Computed values

r²SCAN gives HfTiNi6 (Cmmm) an electronic DOS in a window of about ±0.2 eV centered on the Fermi energy of 0.706 states/eV per atom. r²SCAN gives ZrMoS4 (No. 6) (+3% biaxial (001) strain at constant perpendicular cell length) an electronic DOS in a window of about ±0.2 eV centered on the Fermi energy of 0.634 states/eV per atom. WC+SOC gives ScZn2 (No. 191) an electronic DOS in a window of about ±0.2 eV centered on the Fermi energy of 0.712 states/eV per atom and an average v_F of 4.652 10⁵ m/s. HSE06+D3(BJ) gives NbWS3Se (P3m1) an electronic DOS in a window of about ±0.2 eV centered on the Fermi energy of 0.348 states/eV per atom, a Hill shear modulus of 45.28 GPa, a polycrystalline Young's modulus (Hill) of 112.0 GPa, a C11 of 231.5 GPa, a C12 of 63.63 GPa and a C13 of 11.90 GPa. vdW-DF3-opt1 predicts that ZrWS4 (No. 8) has an electronic DOS in a window of about ±0.2 eV centered on the Fermi energy of 0.563 states/eV per atom. PBEsol gives Nb3In (No. 194) an electronic DOS in a window of about ±0.2 eV centered on the Fermi energy of 1.330 states/eV per atom. r²SCAN predicts that Ga4AlAs2Bi3 (No. 44) has an electronic DOS in a window of about ±0.2 eV centered on the Fermi energy of 0.021 states/eV per atom. r²SCAN predicts that PbTaO3 (No. 221) has an electronic DOS in a window of about ±0.2 eV centered on the Fermi energy of 0.425 states/eV per atom.